First-principles data

DD-r²SCAN predicts that the Be_In defect in bixbyite In₂O₃ [Ia3̄] (on the In site with 6 O neighbours at a mean 2.19 Å, net spin 2 μB at charge +1 and 1 μB at charge 0) (remark: the same atoms are lower as another defect; from an extrapolated curve; such barriers missed their lab check, and real ones can be far lower) has a classical barrier for electron capture at charge state +1 (configuration-coordinate diagram) of 0.15 eV. PBEsol at r²SCAN's lattice predicts that the Sb_Si–Cᵢ complex in diamond cubic Si [Fd3̄m] (charge -1, Cs symmetry, local vibrational mode: the highest of 3) has a harmonic frequency calculated in the 64-atom host supercell with one k-point of 1023 cm-1. RPBE//rev-vdW-DF2 predicts that the reaction Ru(cymene)* → Ru* + cymene* on Ru(10-11) (cymene: p-cymene) (remark: this method puts whole depositions too far uphill) has a ΔE_rxn (species adsorbed separately) of 0.36 eV. LAK gives La on Al's site in a stack of amorphous Al2O3 between Mo(110) electrodes (2.7 Å from the electrode's outer plane at interface 1, at a site bonded to 4 O, 8.9×10¹³ per cm²) (remark: one site in one model; includes a wider rearrangement of the stack; not checked against measurements) a formation energy at the electrode's Fermi level (against double hcp La and fcc Al) of 0.02 eV. rev-vdW-DF2 predicts that SiH₃* on Ru/Si-terminated RuSi(110) (CsCl-type) (0.97 nm² cell) has a work function of the adsorbate-covered surface at 4.1 per nm² of 4.99 eV, a layer-averaged Bader charge of the adsorbates at a surface density of 4.1 nm⁻² of 0.10 e, a work function of the adsorbate-covered surface at 5.1 per nm² of 5.02 eV, a layer-averaged Bader charge of the adsorbates at a surface density of 5.1 nm⁻² of 0.12 e, a work function of the adsorbate-covered surface at 6.2 per nm² of 5.03 eV and a layer-averaged Bader charge of the adsorbates at a surface density of 6.2 nm⁻² of 0.14 e. r²SCAN-D4//ωB97X-D3(BJ) predicts that the product complex of the gas-phase ligand exchange Al(CH3CH(CH3)O)(CH3)2 + AlCl3 → Al(CH3CH(CH3)O)(CH3)Cl + Al(CH3)Cl2 (singlet) (remark: not checked against measurements) has a 298 K enthalpy referenced to the isolated reactants of -239.4 kJ/mol. DFT (r2SCAN) predicts that the Bᵢ defect in zinc-blende SiGe (an ordered alloy, charge +1, C3v symmetry, local vibrational mode: the 3rd highest of 3 found about its light atoms, mostly of atoms other than the defect's B, 2-fold degenerate, in a phonon gap) (remark: its lab check passed, but had no case like this; the structure may be metastable in r2SCAN; further local modes may be missing) has a harmonic vibrational frequency of 264 cm-1, a harmonic frequency calculated in the 64-atom host supercell with one k-point of 263 cm-1 and a harmonic LVM frequency for ¹⁰B instead of ¹¹B at the defect B site of 264 cm-1. PBEsol on rescaled r²SCAN geometries predicts that tetragonal As1 Ta1 [I4₁md] (remark: not checked against measurements) has an area-normalized bulk ballistic conductance G_bal/A along [010] at room temperature of 0.0405 ×10¹⁵ S/m². r²SCAN-D4//PBE0-D3(BJ) predicts that gaseous Ni(dmamp)2 (dmamp: 1-dimethylamino-2-methyl-2-propoxo) (remark: a ground state's spin is unsure; the program warned about an electronic state) has an energy of the triplet relative to the singlet of 24.3 kJ/mol. B2GP-PLYP-D3(BJ)//ωB97X-D3(BJ) predicts that the gas-phase dissociative ionization e⁻ + Ge(O)Me → GeMe + O⁺ + 2 e⁻ (remark: not checked against measurements) has a reaction threshold energy from thermochemistry at 0 K of 18.28 eV. r²SCAN+rVV10//rev-vdW-DF2 predicts that cyclo[CH(SiCl₂)CHCHCHCH]* → cyclo[CH(SiCl)CHCHCHCH]* + Cl* on the Si-terminated (110) surface of Mo₃Si (remark: not checked against measurements) has a ΔE_rxn (species adsorbed separately) of 0.36 eV. r²SCAN-D4/SMD//B3LYP-D4 gives aqueous-phase Si–C bond cleavage by H2O in a Si(OH)₂F-CH₃ cluster model of low-k organosilicate glass (3 further explicit waters, in pure water, direct path with no adduct) (remark: this method missed its lab check) a Gibbs free energy of activation ΔG‡ at 25 °C for the greatest climb from the reactants or any previously reached minimum of 163.1 kJ/mol and a log10 of the reaction rate per bond in 1/s from the Eyring equation for pure water at 25 °C of -15.8.